Calculated properties

According to DFT (LDA), anti-K2NiF4-type Ca₄P₂O has a calculated Eg of 1.1 eV. At the DFT-PBEsol level, Ta3VS10 in Pm shows a calculated Eg of 0.5 eV. Measurements on unstrained Ta2O5 (phase not stated) find a band gap of 4.0 eV. According to DFT-PBE, orthorhombic Ta₂O₅ in #59 (-1.5% equibiaxial strain in (010), other strain components zero) has a calculated Eg of 2.3 eV. According to DFT-PBE, orthorhombic TiNiSi₂ in #31 has a calculated Eg of 0.0 eV. According to HSE06@PBE, orthorhombic B₂NP in #25 (pressure: 1 GPa) has a calculated Eg of 1.9 eV. At the HSE06@PBE level, In2GaAl3N6 in Cm (+4.5% shear strain between [100] and [010]) shows a calculated Eg of 2.8 eV. At the HSE06@PBE level, cubic MgCdGa₄O₈ in #216 ((001) biaxial strain, ε = +2%) shows a calculated Eg of 3.4 eV. At the r²SCAN0+D4 level, tetragonal ordered InSb₀.₅P₀.₅ in #115 (same cell size and shape as In₂AsP) shows a calculated Eg of 1.5 eV.